GaPtV (I4mm) was studied in optB86b-vdW (remark: doubtful: it includes the strain energy of another functional's geometry), where its ΔE_f equals -0.45 eV per atom.